| Crystal | Space group | Case | Theory | Remark | Result |
|---|---|---|---|---|---|
| diamond (carbon) | - | Sb substitutional (SbC), q = +1, n_def = 1 × 10²⁰ cm⁻³, no scattering by free carriers | HSE06 (partly with r2SCAN force constants) + T-matrix and Boltzmann transport | the same calculation in r2SCAN missed its lab check on dopants that give free carriers; from a small supercell, whose images affect the defect strongly | phonon thermal conductivity degradation (T = 300 K) 81 %; 1/κ_defective − 1/κ_pristine at 300 K 1.6 m K/kW |
| Cl on O's site in amorphous In-Ga-Zn oxide (In:Ga:Zn = 2:1:2) | - | at an O site originally bonded to Zn at 2.03 Å, Zn at 2.08 Å, In at 2.11 Å, In at 2.25 Å, Fermi level at the conduction band minimum, against ½Cl2 and ½O2 | HISS | a learned potential made the glass; not checked against measurements; one site in one model; includes a lasting rearrangement of the glass | energy of formation for charge state +1 0.62 eV; energy of formation for charge state -1 2.03 eV |
| HBr-treated ZnO(10-10) (wurtzite, bare before treatment, 8.9 molecules adsorbed per nm²) | - | removal of one surface atom as H2O(g), in-plane supercell area: 1.34 nm2 | rev-vdW-DF2//r2SCAN+rVV10 | not checked against measurements; a rebuilt layer, which a real surface needn't reach; an upper bound | lowest removal energy found among the sites, with any ligands supplied by the surface 1.78 eV |
| reaction Mo(Cp)* + O* → Mo(cyclo[CCHCHCHCH])* + OH* on Mo(321) | - | - | harmonic transition-state theory on r2SCAN+rVV10//rev-vdW-DF2 | the same calculation in rev-vdW-DF2 missed its lab check on barriers | log₁₀(k_1/s⁻¹), forward step, per site with θ = 1 for each adsorbed reactant, T = 200 °C 0.9; log₁₀(k_1/s⁻¹), forward step, per site with θ = 1 for each adsorbed reactant, T = 300 °C 3.0; log₁₀(k_1/s⁻¹), forward step, per site with θ = 1 for each adsorbed reactant, T = 400 °C 4.5; log10(k_rev/s⁻¹) at 300 °C, per site at unit coverages 5.0 |
| fluorinated α-Al2O3(0001), with 15.3 F per nm² | - | ligand transfer F* + AlCl3 → Cl* + AlFCl2, which hands Cl to a top Al atom (originally bonded to 3 O and 3 F), 1.37 nm² cell | ωB97M-V//r2SCAN+rVV10 | not checked against measurements; a surface atom is also pulled from its site; the product has a lower form | ΔE_r from isolated reactants to desorbed products 2.52 eV; desorption energy of the volatile product 1.74 eV |
| adsorbed SiH3Cl on clean anatase-TiO2(101) | - | coverage 0.86 per nm², reacted: split into SiH3 (on O) and Cl (on Ti), 1 Si-Cl bond opened | HSE06-D3//r2SCAN+rVV10 | not checked against measurements; other products may be lower | reactive adsorption energy from the gas (negative if exothermic) -1.33 eV |
| Zn-Hf co-doped wurtzite AlN with 16.7% Zn and 16.7% Hf on the cation sites | - | (0001) growth plane, -2% biaxial strain, disorder represented by a single quasi-random Al32Zn8Hf8N48 supercell | r2SCAN+rVV10 | - | volumetric mass density 5.460 g/cm³; effective polar phonon frequency (⊥ c) 610 1/cm; effective polar phonon frequency (∥ c) 512 1/cm |
| polar orthorhombic (Pca21) Hf0.5Zr0.5O2 with Sc on 6.25% of the cation sites, compensating vacancies on 1.56% of the O sites and uncompensated vacancies on 3.12% of the O sites | - | stress-free, one quasi-random Hf15Zr15Sc2O61 cell, single domain, axis 1 the long one and 3 along the polarization as counted from fluorite | DFT-HSE06 | not checked against measurements | second-order elastic constant C44 85 GPa; second-order elastic constant C55 77 GPa; second-order elastic constant C66 113 GPa |
| Ir (iridium) | #225 | freestanding 3-nm-thick (110)-oriented thin film, 22 monolayers | PBEsol on rescaled r2SCAN geometries | not checked against measurements | energy per atom relative to the bulk crystal at 0 K 0.197 eV/atom; surface excess energy based on nominal area at 0 K 3.34 J/m² |
| interstitial O in amorphous In-Ga-Zn oxide (In:Ga:Zn = 1:2:1) | - | at a site where it rests at charge 0 as a peroxide ion, with O bonded to In at 2.11 Å, Zn at 2.11 Å, and O bonded to Ga at 1.85 Å, In at 2.32 Å | DFT-HSE06 | a learned potential made the glass; not checked against measurements, and a related check on crystals missed; one site in one model | (0/-2) transition level above the valence band 1.52 eV |
| HCl/a-InGaZnO4 (coverage 12.0 nm⁻², clean starting surface) | - | removal of one surface atom as H2O(g), in-plane supercell area: 1.16 nm2 | RPBE//r2SCAN+rVV10 | not checked against measurements; a rebuilt layer, which a real surface needn't reach; an upper bound; one patch of a glass that a learned potential made | lowest removal energy found among the sites, with any ligands supplied by the surface 0.67 eV |
| the reaction N(CH3)3* → CH3N(CH2)CH3* + H* on W(110) | - | - | r2SCAN+rVV10//rev-vdW-DF2 | the same calculation in rev-vdW-DF2 missed its lab check | E_a from the adsorbed reactant 0.55 eV; transition-state energy referenced to the vapor-phase reactant -0.87 eV |